Calculated properties

* β-Si3N4(0001) surface with 6.0 NH2/nm² and 6.0 NH/nm², reaction N-Zr(NH2)(NMe2)2* + NH3 → N-Zr(NH2)2(NMe2)* + HNMe2 (co-reactant's ligand exchange; following N-H* + Zr(NMe2)4 → N-Zr(NMe2)3* + HNMe2 and then N-Zr(NMe2)3* + NH3 → N-Zr(NH2)(NMe2)2* + HNMe2; the grafted Zr is bonded to one NH and one NH2 of the surface), 1.50 nm² supercell: rev-vdW-DF2//r²SCAN+rVV10 (remark: r2SCAN+rVV10 missed its lab check on barriers) forward barrier from the adsorbed state 0.81 eV, ΔE‡ relative to separated reactants 0.28 eV, E(TS) − E(adsorbed products) 0.67 eV, effective activation barrier E_eff (maximum height of any state above any preceding state, desorption included) 0.90 eV
* bare α-quartz SiO2(0001), closed by siloxane bridges, reaction NH3 → NH2* + H* (dissociative adsorption), 1.44 nm² cell: HSE06-D3(BJ)//r²SCAN+rVV10 with a ωB97M-V cluster correction (remark: r2SCAN+rVV10 missed its lab check on barriers; another bond may react more easily; may be largely strain; the saddle may be that of another motion) forward barrier from the adsorbed state 2.26 eV, ΔE‡ relative to separated reactants 2.07 eV, barrier ΔE‡ to the back reaction 0.36 eV, overall energy barrier (largest rise from any state to a subsequent one) 2.26 eV
* H-covered Ge(111) with one adatom bound to each topmost Ge, etch step (*Ge)GeF3 + HF(g) → *GeH + GeF4(g) (HF breaking the last Ge-Ge back bond), 1.25 nm² surface cell: HSE06-D3(BJ)//r²SCAN+rVV10 with a ωB97M-V cluster correction (remark: r2SCAN+rVV10 missed its lab check on barriers) forward barrier from the adsorbed state 2.31 eV, E(TS) − E(separated reactants) 1.99 eV, E(TS) − E(adsorbed products) 1.58 eV